DFT results

tiemannite (mercury selenide), (001)-plane biaxial strain: +4.5% by PBE+D3 => minimum optical phonon frequency ω_min at the Γ point (imaginary modes negative) 109.4 cm⁻¹
4H-germanium, -4.5% biaxial strain in (0001), no Poisson relaxation by rSCAN => E_strained − E_unstrained 63.32 meV per atom, average in-plane stress (σxx + σyy)/2 (tensile > 0) -10.86 GPa
Ba2ZrNbO6 (Fm-3m) by AM05 => density of states within about 0.2 eV of the Fermi energy 0.218 states/eV per atom
GaB3N2P2 (P-6m2) by PET-OMat-S (machine-learned potential) (remark: doubtful: it includes the strain energy of another functional's geometry) => E_form 0.1 eV atom⁻¹
zinc oxide (P6_3/mmc) by GW (G₀W₀@PBE) => calculated E_gap 1.9 eV; vs expt.: ZnO (P63mc): band gap 3.2 eV (bulk)
Li2SrGa2 (I4/mmm), (001)-plane biaxial strain: +1% by PET-OMat-S (machine-learned potential) (remark: without LO-TO splitting) => highest-frequency Γ mode without LO–TO splitting 325 cm⁻¹
SrInVO4 (Pnma) by DFT (r2SCAN) => largest local spin magnetic moment μ_spin 1.910 μ_B
HfGeSi2O8 (Pm), (010)-plane biaxial strain: -1.5% by DFT-PBE => me* 0.57 m_e